Crystal	Symmetry	Theory	Remark	Compression modulus [GPa]
Cl3H3SSe2Zr3	Cm, monoclinic	MACE-MPA-0+D3(BJ) (machine-learned potential)	-	47
BeZn3SeTe3	Cm	PBEsol	-	55
Fe4ScTi	F-43m, cubic	PBEsol	doubtful	160
Ba2NaSr	F-43m, cubic	PBEsol	-	8
Ga2LaPdSi	Imm2, orthorhombic	PBEsol	-	106
Na3AlAsP	C2/m	PET-OMAD-S+D3(BJ) (machine-learned potential)	doubtful: it relaxed to a cell whose proportions differ from the given one's by over 8%	28
As2In3P	I4/mmm, tetragonal	MACE-MPA-0 (machine-learned potential)	-	68
BeK2O2	I4/mmm, tetragonal	BEEF-vdW	-	29
Ca2O8SeW	I-4, tetragonal	r²SCAN	-	89
Ga2Rh2Sn	P-3m1, trigonal	PBEsol	-	139
AgCu2Pt	I4/mmm, tetragonal	PBEsol	-	181
F8MgNb2O2	C2/m, monoclinic	rVV10	-	24
Cd3HgSTe3	P3m1, trigonal	SOGGA11	-	30
Cs3Cd2Cl7	I4/mmm	PBEsol	-	25
BaIn2Lu	P4/mmm, tetragonal	HSE06	-	39
Nb2V	I4/mmm, tetragonal	PBEsol	-	183
Al4BaPd2Y	Amm2, orthorhombic	PBEsol	-	66
KNaO2Tl2	Cm, monoclinic	MACE-MPA-0 (machine-learned potential)	-	22
HgSe2Te2Zn3	R3m, rhombohedral	Stillinger-Weber (force field)	-	66
PtRh3	Cmmm, orthorhombic	r²SCAN	-	280
GeIrPt2	Fmmm, orthorhombic	PET-OMat-S (machine-learned potential)	-	219
zinc cyanamide	R-3m, rhombohedral	PET-OMAD-S (machine-learned potential)	-	118
Be3CdSe7Zn3	R3m, rhombohedral	PBEsol	-	67
HfZrInAl	P4mm	HSE06	-	107